Calculated properties

| Crystal | Symmetry | Case | Functional | Remark | Distance from Mg to Si (the nearest Si) [Å] | Distance from Mg to Si (the 2nd to 4th nearest Si) [Å] |
|---|---|---|---|---|---|---|
| zinc-blende GeSi | F-43m | Mg on Ge's site, ordered model, neutral, 2 unpaired electrons | r2SCAN | rough, as its electronic state depends on the k-points | 2.49 | 2.57 |